First-principles data

With band alignment (HSE06, as a correction to r²SCAN+U+rVV10), we obtain for alpha-manganese molybdate(110) surface [C2/m] (against: GaAs) a HSE06 conduction band offset relative to GaAs for the most stable surface of 0.90 eV, a HSE06 valence band offset (hole barrier) from GaAs at the most stable surface of 1.08 eV and a HSE06 limiting barrier height for carriers from GaAs of 0.90 eV.